Calculated properties

We ran r2SCAN on Y_Li in ferroelectric LiTaO3 and found that its distance from the Y atom to its nearest neighbour, O (charge +2) is 2.16 Å and its displacement of the Y atom from the lattice site (charge +2) is 0.34 Å.
When Y_Pb in macedonite (PbTiO3) is calculated with HSE06, the distance from the Y atom to its nearest neighbour, O (charge +1) is 2.32 Å, the displacement of the Y atom from the lattice site (charge +1) is 0.15 Å, the distance from the Y atom to its nearest neighbour, O (charge 0) is 2.31 Å and the displacement of the Y atom from the lattice site (charge 0) is 0.19 Å.
When Y_Si in low quartz (SiO2) is calculated with DD-RSH-CAM (remark: this charge state isn't settled), the distance from the Y atom to its nearest neighbour, O (charge +2) is 2.02 Å and the displacement of the Y atom from the lattice site (charge +2) is 1.80 Å.
We ran HSE06 on Y on Si's site in HfSiO4 (space group I41/amd) (remark: this charge state isn't settled) and found that its distance from the Y atom to its nearest neighbour, O (charge 0) is 2.02 Å, its displacement of the Y atom from the lattice site (charge 0) is 0.55 Å, its distance from the Y atom to its nearest neighbour, O (charge -1) is 1.99 Å and its displacement of the Y atom from the lattice site (charge -1) is 0.01 Å.
When Y_Zr in ordered PbZr0.5Ti0.5O3 (space group No. 160) is calculated with HSE06 (remark: this charge state isn't settled), the distance from the Y atom to its nearest neighbour, O (charge +3) is 2.17 Å, the displacement of the Y atom from the lattice site (charge +3) is 0.16 Å, the distance from the Y atom to its nearest neighbour, O (charge -1) is 2.13 Å and the displacement of the Y atom from the lattice site (charge -1) is 0.15 Å.
We ran r2SCAN on Y_Te in alpha-TeO2 (remark: this charge state isn't settled) and found that its distance from the Y atom to its nearest neighbour, O (charge +2) is 2.23 Å, its displacement of the Y atom from the lattice site (charge +2) is 0.90 Å, its distance from the Y atom to its nearest neighbour, O (charge -1) is 2.18 Å and its displacement of the Y atom from the lattice site (charge -1) is 0.35 Å.
When Y_Ce in ceria (CeO2) (space group No. 225) is calculated with DD-RSH-CAM, the distance from the Y atom to its nearest neighbour, O (charge -1) is 2.38 Å and the displacement of the Y atom from the lattice site (charge -1) is 0.00 Å.
We ran r2SCAN on Y_Ge in α-quartz GeO2 and found that its distance from the Y atom to its nearest neighbour, O (charge -1) is 2.12 Å and its displacement of the Y atom from the lattice site (charge -1) is 0.27 Å.
When Y_La in hexagonal La2O3 (space group No. 164) is calculated with r2SCAN, the distance from the Y atom to its nearest neighbour, O (charge +2) is 2.18 Å and the displacement of the Y atom from the lattice site (charge +2) is 0.34 Å.
We ran DD-RSH-CAM on Y_Dy in C-type Dy2O3 (on the 8a site with 6 O neighbours at a mean 2.28 Å) (remark: this charge state isn't settled) and found that its distance from the Y atom to its nearest neighbour, O (charge +2) is 2.13 Å, its displacement of the Y atom from the lattice site (charge +2) is 0.33 Å, its distance from the Y atom to its nearest neighbour, O (charge +1) is 2.17 Å, its displacement of the Y atom from the lattice site (charge +1) is 0.12 Å, its distance from the Y atom to its nearest neighbour, O (charge 0) is 2.25 Å and its displacement of the Y atom from the lattice site (charge 0) is 0.00 Å.